Computed values

compound  symmetry  system  method  result
tetragonal AgMg₃Sr₄(110) surface  P4/mmm  d_slab = 14.3 Å  r2SCAN  E_vac − E_F 2.81 eV
monoclinic Zn₂CdSeTe₂  Cm  -  r2SCAN  lattice constant a 14.33 Å; lattice constant b 4.304 Å; cell parameter along the c axis 6.111 Å
tetragonal ZnAgAuPt(110) surface  P4mm  d_slab = 8.1 Å  HSEsol+SOC  E_vac − E_F 4.76 eV
monoclinic Pb₂CaBr₆  C2/m  -  GLLB-SC  hole effective mass (harmonic mean over directions) 1.830 m_0
tetragonal Ga₃Co₄Cr  P4/mmm  neutral Co antisite on the Cr site (Co_Cr), 32-atom host supercell  TM  density of states within about 0.4 eV of the Fermi energy 0.640 states/eV per atom; degree of spin polarisation around E_F 20.74 %; total spin moment per cell 17.54 μB; largest local spin magnetic moment μ_spin 2.042 μB
cubic Pt₂Yb  Fd3̄m  -  PBEsol  density of states within about 0.4 eV of the Fermi energy 0.585 states/eV per atom
Ba2Ag2Zn4GaPb  C2  -  r2SCAN  atomic volume 24.0 Å³ per atom
monoclinic AlGa₆As₇  C2  neutral Al antisite on the Ga site (Al_Ga) (site 2 of 3), 56-atom host supercell, chemical potentials taken from the elemental phases  SevenNet-0+D3(BJ) (machine-learned potential)  formation energy E_f -0.27 eV